{"compound": "Nb6Cr5Ni", "space_group": "Immm", "system": "uniaxial strain ε = -2.4% along [001]", "method": "r2SCAN", "calculated energy gap [eV]": 0.00}
{"compound": "Na5BiO5", "space_group": "C2/m", "method": "HSE06", "calculated energy gap [eV]": 2.43}
{"compound": "Ge4SiC", "space_group": "P3m1", "system": "(0001)-plane biaxial strain: -1%", "method": "SG4", "calculated energy gap [eV]": 0.00}
{"compound": "Pt3NiZn", "space_group": "Cmcm", "system": "opposite spins on successive (001) layers", "method": "optPBE-vdW", "calculated energy gap [eV]": 0.00}